Q: What does DFT (r2SCAN) give for WRuGe$_2$ [Fm-3m]?
A: The density of states within about 0.2 eV of the Fermi level is 1.087 states/eV per atom, the mean Fermi velocity is 3.631 10⁵ m/s, the shear modulus (Hill average) is 33.62 GPa, the Young's modulus (Hill average) is 95.97 GPa, the elastic constant C11 is 323.2 GPa and the elastic constant C12 is 169.3 GPa.